First-principles data

We ran rev-vdW-DF2//r2SCAN+rVV10 on the reaction [C11H19O2]* + HfCl4 → Cl* + [C11H19O2]HfCl3* at a full inhibitor layer of 2,2,6,6-tetramethyl-3,5-heptanedione (enol) (bound by Hthd → C11H19O2* + ½ H2; 1.3 per nm²) on clean W(110) surface (supercell area of 1.48 nm²) (remark: not checked against measurements) and found that its ΔE_rxn (separated reactants → adsorbed products) is 0.39 eV.
When the niobium–vacancy pair (Nb_Cu–V_Cu) in copper (at the lowest point of the migration energy curve) is calculated with PBEsol (remark: a rival form or path lies close; this method missed its lab check), the defect relaxation volume is 2.5 Å3.
When wurtzite-phase GaN in which phosphorus occupies 4.17% of the anion positions (Ga48P2N46 supercell, zero stress) is calculated with r2SCAN (remark: not checked against measurements), the static k value perpendicular to the c-axis at fixed strain is 9.93 and the ε_zz (static, z ∥ c) at constant strain is 11.09.
We ran LAK on r2SCAN geometries on a Ga atom (bonded to 4 O; 3.64 Å from the defect) at an O vacancy holding two H (charge +2; as one H on metal and a hydroxyl; the missing O was bonded to 2 In and 2 Zn; nearest metals In at 1.9 Å, In at 2.1 Å, Zn at 2.4 Å, Zn at 3.1 Å and Ga at 3.6 Å) in amorphous InGaZnO4 of low density (5.53 g/cm³) (remark: such values missed their lab check; a learned potential made the glass) and found that its ⁷¹Ga quadrupole coupling C_Q (eQV_zz/h) is -24.1 MHz.
When Ca/Ta co-doped zinc-blende GaN (16.7% Ca and 8.33% Ta, as fractions of cation sites) (fully relaxed Ga36Ca8Ta4N48 supercell, one special quasi-random structure) is calculated with HSE06 on r2SCAN+rVV10 geometries (remark: this method missed its lab check), the calculated band gap E_g (counting any defect levels) is 1.77 eV.
We ran r2SCAN-D4//ωB97X-D3(BJ) on the gas-phase dissociation Ni(CO)3(thf) → Ni(CO)3 + THF (thf: tetrahydrofuran) (remark: not checked against measurements) and found that its 0 K bond dissociation energy is 0.58 eV.
We ran rev-vdW-DF2 on V_Se–V_Se (adjacent, opposite faces) in free-standing 1T-ZrSe2 monolayer (remark: depends on the cell's size; the same atoms are lower as another defect; its spin or shape changed in this method; not checked against measurements) and found that its ΔH_f (neutral, Δμ_Se = 0, bulk Se reference) is 5.11 eV, its E_f (q = 0, Zr-rich) is 1.21 eV and its E_f (q = 0, Se-rich) is 5.11 eV.
We ran r2SCAN+rVV10 on the reaction Ga(CH3)3* → Ga vacancy + Ga(CH3)3(g) at a top Ga atom (originally bonded to 3 F and 2 O) on fluorinated β-Ga2O3(010), with 11.6 F per nm² (1.37 nm² cell) (remark: not checked against measurements; a state may be metastable; the surface is metastable, as it has a lower form) and found that its energy cost of releasing the etch product from the surface into the gas phase is 2.62 eV.
When Ba-doped m-Hf0.5Zr0.5O2 (P21/c), 6.25 cat% Ba, with 3.12% compensating O vacancies (polar-phase (111) in-plane lattice, ε_∥ = +2%, this phase in its lowest-energy epitaxial orientation, single quasirandom Hf15Zr15Ba2O62 supercell) is calculated with r2SCAN+rVV10 (remark: not checked against measurements), the smallest pseudocubic lattice constant is 4.978 angstrom, the intermediate pseudocubic lattice parameter is 5.170 angstrom and the longest pseudocubic lattice constant is 5.343 angstrom.
We ran RPBE//rev-vdW-DF2 on surface-bound PF on silicon-terminated NiSi2(111) (remark: the same calculation in rev-vdW-DF2 missed its lab check) and found that its formation energy w.r.t. HF(g) + PH3(g) + H2(g) is -0.07 eV.
We ran r2SCAN+rVV10 on a self-standing TiO2(001) film of 6 cationic layers derived from the bulk brookite structure (Miller indices referred to a 9.2 × 5.4 × 5.1 Å cell, under +2% biaxial strain, clean surfaces) (remark: not checked against measurements; these methods wrongly put other TiO2 phases below rutile) and found that its energy relative to the bulk rutile (P42/mnm) phase without strain is 359.2 meV per cation and its energy of the equally strained crystal that it was cut from relative to the bulk rutile (P42/mnm) phase without strain is 8.8 meV per cation.
We ran PBEsol with a finer k-mesh on r2SCAN+rVV10 geometries on a short-circuited CoSi2(001)/ZrO2(001)/CoSi2(001) capacitor with a ferroelectric Pca2_1 film and Si-terminated electrodes (monodomain ferroelectric 8 cation layers thick, CoSi2 (CaF2 structure) constrained to its in-plane lattice, abrupt interfaces, polarization with respect to Fm-3m fluorite) (remark: the same calculation in r2SCAN+rVV10 missed its lab check; includes any change in the interface's bonding) and found that its n-type Schottky barrier for P away from the electrode relative to P toward it is 0.01 eV.
We ran r2SCAN+rVV10 on lanthanum- and fluorine-doped tetragonal ZrO2 (space group P42/nmc) with La on 12.5% of the cation sites and F on 6.25% of the anion sites (fully relaxed Zr28La4O60F4 supercell, one special quasi-random structure) (remark: the tetragonal cell is distorted, and is tetragonal only on average) and found that its effective coordination number of O is 3.3 and its mean bond distance of O to its bonded neighbours is 2.170 angstrom.
We ran r2SCAN ΔSCF on an O atom (neighbours Zn at 1.91 Å (which has 4 O), In at 2.06 Å (5 O), In at 2.20 Å (6 O), Zn at 2.26 Å (5 O)) in a-InGaZnO (In:Ga:Zn = 5:1:6) (defect-free, melt-quenched sample 2) (remark: not checked against measurements; a learned potential made the glass) and found that its ΔBE(O 1s) relative to the O mean in the defect-free film is -0.27 eV.
When gaseous CuBr2⁺ (triplet, cation of: copper dibromide) is calculated with ωB97X-D3(BJ) (remark: a ground state's spin is unsure), the zero-point energy is 0.033 eV.
When the recoil ejection of H from the surface of Si(100)-(2×1), with one H on each dimer atom, then modified (added HCl: 0.8 per nm²) (kick along the outward normal to the H atom, which has 1 H-Si bond to the surface and lies 0.49 Å below the highest atom, 1.18 nm² cell at 0 K) is calculated with r2SCAN molecular dynamics (remark: this method missed its lab check on differences between elements' cohesive energies), the threshold recoil energy E_th is 3.60 eV and the minimum recoil energy for ejection over the removal energy at frozen geometry is 1.03.
When an ordered monolayer of the carboxylic acid C7H6O2 (R-COOH → RCOO* + H*, R = phenyl, H* on a surface anion) on bare monoclinic HfO2(-111) is calculated with BEEF-vdW on rev-vdW-DF2 geometries (remark: this kind of calculation missed its lab check), the grafting density that minimizes the energy per molecule (candidates 2.29 and 4.58) is 2.29 molecules/nm².
We ran r2SCAN on an aluminum substitutional on silicon (Al_Si) in α-quartz silica (charge -1, C2 symmetry, atom: the defect's Al, with 4 O as neighbours) and found that its on-site force constant along the stiffest axis (all other atoms fixed) is 33.5 eV/Å², its middle eigenvalue of the on-site force-constant matrix with all other atoms held fixed is 31.0 eV/Å² and its on-site force constant along the softest direction (all other atoms fixed) is 29.5 eV/Å².
When the gas-phase dissociative electron attachment e⁻ + WOCl4(NCMe) → WOCl4⁻ + MeCN (NCMe: acetonitrile) is calculated with ωB97M-V//ωB97X-D3(BJ) (remark: not checked against measurements), the thermodynamic threshold (T = 0 K) is -3.15 eV.
We ran ωB97X-D3(BJ) on gaseous GeCl4(py) (name: tetrachloro(pyridine)germanium) and found that its min. Ge-Cl distance (centre to ligand) is 2.142 angstrom, its longest Ge–Cl distance from the central atom to a ligand is 2.173 angstrom, its d(Ge–N) is 2.378 angstrom, its smallest Cl–Ge–Cl valence angle is 97 °, its largest Cl–Ge–Cl bond angle is 120 ° and its smallest chlorine–germanium–nitrogen angle is 81 °.
When a Zn atom (bonded to 5 O; 3.12 Å from the defect) at an O vacancy holding two H (charge 0; as two H on metals; the missing O was bonded to 1 In and 3 Zn; nearest metals Zn at 1.9 Å, Zn at 2.1 Å, Zn at 2.2 Å, In at 2.3 Å and Zn at 3.0 Å) in amorphous indium zinc oxide with an atomic In:Zn ratio of 1:3 is calculated with r2SCAN (remark: such values missed their lab check; a learned potential made the glass), the ⁶⁷Zn NQCC (C_Q) is 35.4 MHz and the η (EFG) is 0.72.
When C on Si's site next to Ge on Si's site in 4H-SiC (P63mc) (4H polytype, charge 0, Cs symmetry, local vibrational mode: the 4th highest of 4, mainly a stretch of C-C, in a phonon gap) is calculated with r2SCAN (remark: its lab check passed, but had no case like this), the mode frequency (harmonic) is 685 cm^-1, the harmonic frequency with ¹³C substituted for ¹²C at the defect C atom is 682 cm^-1 and the harmonic frequency with one ¹²C atom 1.68 Å from the defect's C replaced by ¹³C is 673 cm^-1.
When gaseous ReOCl (name: chlorooxorhenium) is calculated with r2SCAN-D4//ωB97X-D3(BJ) (remark: not checked against measurements), the VIE is 8.87 eV, the adiabatic ionization energy is 8.84 eV, the electron affinity (vertical) is 1.69 eV, the adiabatic EA is 1.94 eV and the anion VDE is 2.19 eV.
When gaseous YOF⁻ (doublet, anion of: fluorooxoyttrium) is calculated with ωB97X-D3(BJ), the harmonic vibrational frequency of mode 1 of 3 (ascending order) is 178 cm^-1, the harmonic vibrational frequency of mode 2 of 3 (ascending order) is 471 cm^-1 and the harmonic vibrational frequency of mode 3 of 3 (ascending order) is 792 cm^-1.